Simulation summary

gas-phase oxidative addition of HBr to RhH(CO)3 to form RhH2Br(CO)3 by ωB97X-D3(BJ) → net charge on the Rh atom in reactant 1 by Hirshfeld partitioning 0.07 e, length of the reacting Br–H bond in the second reactant 1.42 Å, BO_Mayer(Br–H) of the reacting bond in reactant 2 0.99, Br Hirshfeld charge (reactant 2) -0.10 e
low-density a-InGaZnO4 (ρ = 5.24 g/cm³), O atom (of a hydroxyl; neighbours Ga at 1.88 Å (which has 4 O), Zn at 2.17 Å (4 O); H at 0.972 Å; 0.97 Å from the defect) at interstitial H (charge +1; as a hydroxyl; nearest metals Ga at 2.4 Å, Zn at 2.7 Å, Zn at 2.9 Å, Zn at 2.9 Å and Ga at 3.1 Å), 1 eV broadening applied, energy calibrant: measured ZnO peak by LAK with a full core hole on r2SCAN geometries (remark: such values missed their lab check; a learned potential made the glass) → O K-edge onset energy (σ = 0.25 Mb) 533.43 eV, intensity-weighted mean energy of the O K-edge absorption (528–548 eV) 539.13 eV, E_peak of the O K-edge absorption (single peak) 536.7 eV